Task: estimate the HISS result for the (101) surface of AlMn (P4/mmm) (6.4 Å thick film) (remark: doubtful: it includes the strain energy of another functional's geometry).
Answer: surface energy 1.0 J/m2

Task: estimate the DFT (PBEsol) result for the (100) surface of AlFe2B2 (P4/mbm) (8.3 Å thick film).
Answer: surface energy 2.8 J/m2

Q: What does DFT (PBEsol) give for the (11-20) surface of ordered Ga0.8Al0.2P0.2Sb0.8 (R3m) (6.4 Å thick film)?
A: The surface energy is 0.6 J/m2.

Q: What does WC give for the (110) surface of NiZrHf2 (P4/mmm) (8.9 Å thick film) (remark: doubtful: it includes the strain energy of another functional's geometry)?
A: The surface energy is 1.9 J/m2.

Task: estimate the HSE06 hybrid DFT result for the (010) surface of Ti2HfMoC4 (C2/m) (7.7 Å film) (remark: doubtful: it includes the strain energy of another functional's geometry).
Answer: surface energy 3.4 J/m2

Q: What does DFT-LDA give for the (100) surface of Al4CoSc2Ge2 (I4/mmm) (6.0 Å thick film) (remark: doubtful: it includes the strain energy of another functional's geometry)?
A: The surface energy is 1.7 J/m2.

Task: estimate the DFT-LDA result for the (100) surface of MoKPO5Cl (P4/nmm) (12.9 Å thick film) (remark: doubtful: it includes the strain energy of another functional's geometry).
Answer: surface energy 0.5 J/m2

Q: What does PET-MAD-S 1.6 (machine-learned potential) give for the (001) surface of OsGa2 (Fddd) (4.3 Å film)?
A: The surface energy is 2.0 J/m2.